First-principles data

We ran r²SCAN+rVV10 on FeGa$_{3}$O$_{6}$ in R3m and found that its maximum local magnetic moment is 3.48 Bohr magnetons, its saturation magnetisation μ_0M_s is 0.00 T and its energetic preference for ferromagnetism over the lowest-lying alternative ordering is -411 meV per magnetic atom.

We ran DFT-r2SCAN on TiMo$_{6}$Mn in R$\bar{3}$m and found that its maximum local magnetic moment is 2.89 Bohr magnetons, its saturation magnetisation μ_0M_s is 0.16 T, its magnitude of the spin polarisation P at the Fermi energy is 11 % and its energetic preference for ferromagnetism over the lowest-lying alternative ordering is 62 meV per magnetic atom.

When Fe$_{3}$MoO$_{6}$ in R3 is calculated with r²SCAN+U (remark: the magnetic order is undecided), the maximum local magnetic moment is 3.95 Bohr magnetons, the saturation magnetisation μ_0M_s is 0.00 T and the energetic preference for ferromagnetism over the lowest-lying alternative ordering is -207 meV per magnetic atom.

When ScMg$_{3}$TiSb$_{4}$ in Pmn2$_{1}$ is calculated with r²SCAN+rVV10, the maximum local magnetic moment is 1.07 Bohr magnetons, the saturation magnetisation μ_0M_s is 0.06 T, the magnitude of the spin polarisation P at the Fermi energy is 72 % and the energetic preference for ferromagnetism over the lowest-lying alternative ordering is 9 meV per magnetic atom.